[r²SCAN+rVV10] CdNi2La2 (Cmmm): net magnetic moment = 0.0 μB per atom
[VASP (mBJ)] 40 µm thick 3C-AlGa3N4 layer doped at 2 × 10¹⁵ cm⁻³: breakdown voltage = 7330 V, peak field at breakdown = 2.62 MV/cm, log10 of the tunnelling current at breakdown = -18 A/cm², field at which electrons ionise 10⁴ times per cm = 3.87 MV/cm
[VASP (PBEsol with hybrid band edges)] WS2 with Nb impurities at 10^20.7 cm⁻³, grown at 1100 °C under conditions corresponding to 0.8 on a scale from anion-poor (0) to anion-rich (1): log10 of the holes per cm³ = 20.70, acceptor level = 0.186 eV, log10 of the solubility per cm³ = 20.50, supersaturation = 0.140 eV
[r²SCAN+rVV10] TaO2F (P4/mmm): formation energy = -3.1 eV per atom